Calculations on an O atom (neighbours Ga at 1.82 Å (which has 4 O), Ga at 1.83 Å (4 O), In at 2.14 Å (4 O); 5.56 Å from the defect) at an O vacancy holding one H (charge 0; as H on metal; the missing O was bonded to 1 In and 2 Ga; nearest metals Ga at 1.8 Å, In at 2.1 Å, Ga at 2.7 Å, Ga at 3.5 Å and Ga at 3.6 Å) in amorphous ternary oxide containing indium and gallium in a mole ratio of 1 to 5 with DFT (r2SCAN) (remark: not checked against measurements; a learned potential made the glass; it may ionize in a larger cell; this form is never the stable one in HSE06) yield a contact hyperfine parameter for O-17 of -160 MHz, a ¹⁷O hyperfine coupling Axx (smallest-magnitude principal value) of -155 MHz, a ¹⁷O HFC tensor principal value of intermediate magnitude of -155 MHz and a principal ¹⁷O hyperfine coupling constant of largest magnitude of -170 MHz. With hybrid DFT (HSE06), we obtain for Li migration by the interstitial mechanism in wurtzite GaN (space group P63mc) (path: the lowest for long-range travel along one line, charge +1) (remark: not checked against measurements) a minimum eigenvalue of ΔPij = Pij(saddle) − ⟨Pij(ground state)⟩, averaged over orientations, P being the elastic dipole tensor (positive for expansion) of -2.4 eV, a middle eigenvalue of ΔP = P_saddle − ⟨P_ground state⟩, with ⟨ ⟩ the average over orientations (positive for lattice expansion) of 4.0 eV and a largest principal value of the saddle-point elastic dipole tensor relative to the orientationally averaged ground-state dipole tensor (positive for lattice expansion) of 4.0 eV. With r²SCAN+rVV10, we obtain for the 8-formula-unit perovskite SrTiO3 cell containing 1 Zn and 2 Ta in place of Ti atoms (most stable arrangement identified, P1 cell fully relaxed at 0 GPa) (remark: not checked against measurements; its symmetry isn't settled) an effective co-ordination number of titanium of 5.7, a maximum titanium offset with respect to its site in the ideal structure of 0.11 angstrom, a mean Ta–X distance (X = bonded atom) of 1.979 angstrom, a minimum Ta bond distance d_min of 1.922 angstrom, an effective co-ordination number of tantalum of 6 and a maximum tantalum offset with respect to its site in the ideal structure of 0.03 angstrom. Calculations on the polar Pca2₁ phase of Hf0.5Zr0.5O2 with 6.25 cat.% Ga and compensating vacancies on 1.56% of O sites (lattice-matched to the polar phase's (001) plane under -3% biaxial strain, own minimum-energy orientation, cation disorder from a single Hf15Zr15Ga2O63 SQS) with r²SCAN+rVV10 (remark: not checked against measurements) yield a total energy relative to the ferroelectric orthorhombic (Pca2_1) film of -59.0 meV per formula unit. With DFT-LDA, we obtain for MgO in the rock-salt structure with Be occupying 2 of the 16 Mg sites in the cell (one quasi-random cell, (001) film at -1% biaxial strain, space group P1, pseudocubic axes a ≤ b, single domain at 0 K and fixed strain) (remark: the same calculation in r2SCAN+rVV10 missed its lab check; r2SCAN+rVV10 misses the rise in permittivity seen in real (Be,Mg)O films) a mean static dielectric constant ε0 of 9.87, a static dielectric constant εs normal to the film plane of 10.4, a static dielectric constant along a of 9.13, a static εr along b of 10.1 and a static dielectric tensor component εcc of 10.4. Calculations on the gas-phase reaction Hf(CF3)(NMe2)3 → Hf(CF3)(NMe2)2 + NMe2 with a collision-limit estimate on CCSD(T)//PBE0-D3(BJ) (remark: not checked against measurements; a species has a lower, rearranged form) yield an upper limit of log10 k∞ (k∞ in s⁻¹) at 200 °C of -26.4, an upper limit of log10 k∞ (k∞ in s⁻¹) at 300 °C of -18.2 and an upper limit of log10 k∞ (k∞ in s⁻¹) at 400 °C of -12.5. With HSE06-D3(BJ)//r²SCAN+rVV10, we obtain for the etch step (*Ge)2(*GeCl)SiCl → the surface without it + SiCl2(g) (SiCl2 leaving, with its neighbour's Cl) on (100) surface of Si0.5Ge0.5 in the 2×1 reconstruction with one Cl at each end of every dimer (at the Si that starts bonded to Cl at 2.04, Ge at 2.38, Ge at 2.39 and Ge at 2.46 Å, whose 2.39 Å bond breaks, whose 2.38 Å bond breaks, whose 2.46 Å bond breaks, 1.22 nm² cell) (remark: r2SCAN+rVV10 missed its lab check on barriers; for the first to leave a perfect terrace; one random arrangement of the alloy) an activation energy Ea of 3.76 eV, an energy barrier for the back reaction from the adsorbed product complex of 0.24 eV and an overall activation barrier including desorption (largest uphill energy difference from any state to a later one) of 4.43 eV. With RPBE, we obtain for 3-atom Ir nucleus on a Ru(0001) substrate (not reacted with the substrate) (remark: the same calculation in r2SCAN+rVV10 missed its lab check) an energy of the heaped or upright form less the flat-lying form of 1.39 eV.